Simulation summary

[DFT-HSE06] CoMnNi8Pd2 (P-1, No. 2) (remark: doubtful: it includes the strain energy of another functional's geometry): alloy formation enthalpy from the C2/m parent compounds CoPdNi4 and MnPdNi4 = -13.76 meV atom⁻¹
[r²SCAN+SOC] Mo6NbTa5 (Immm, No. 71): DOS near EF (about ±0.4 eV) = 0.725 states/eV per atom
[SevenNet-l3i5+D3(BJ) (machine-learned potential)] SbScO3 (R3m): arithmetic mean of the Voigt and Reuss shear moduli = 33.09 GPa, E_Hill = 87.80 GPa, elastic stiffness coefficient c11 = 168.5 GPa, elastic stiffness coefficient c12 = 90.37 GPa, elastic stiffness coefficient c13 = 42.86 GPa, elastic stiffness coefficient c33 = 108.5 GPa
[r²SCAN+rVV10] CoRu5Sc6 (Immm, No. 71), neutral vacancy on the scandium sublattice (next to 2 Co and 6 Ru), cell size N_atoms = 24: DOS near EF (about ±0.4 eV) = 0.888 states/eV per atom
[DFT-HSE06] CScSnZr (P63mc, No. 186): DOS near EF (about ±0.2 eV) = 0.218 states/eV per atom
[r²SCAN+D3(BJ)-ATM] O4PtSn(010) surface (Cmmm, No. 65), 13.2 Å thick layer (remark: doubtful): work function = 6.29 eV
[DFT-r2SCAN] chalcopyrite CuInS2 (I-42d), W substituting for In, 1 in 10: a = 5.497 Å, unit cell dimension c = 11.13 Å, mean dopant–neighbour distance over the 4 closest atoms = 2.312 Å, relative change in volume per atom = -0.855 %
[DFT-r2SCAN] ordered CaIr2Ga1.5Al0.5 (P-4m2, No. 115), indium incorporated on the gallium sublattice (4-fold site), 1/12 substitution: DOS near EF (about ±0.4 eV) = 0.376 states/eV per atom
[WC] InRh2Sn(100) surface (I4/mmm, No. 139), 4.4 Å thick layer: E_surf = 1.30 J/m²
[r²SCAN+SOC] C6Nb2Ta3Ti (P-1, No. 2), neutral titanium on the tantalum site (site 2 of 2), 24-atom simulation cell, with respect to the elemental phases (remark: doubtful: it includes the strain energy of another functional's geometry): defect formation energy = -0.73 eV
[HISS] TiPdTe4 (P-3m1), neutral Ti-on-Pd antisite, 24-atom cell: DOS near EF (about ±0.4 eV) = 0.351 states/eV per atom
[DFT-r2SCAN] Li4NbFe3O12 (P2) (remark: not the ground state): maximum local spin moment = 2.359 μ_B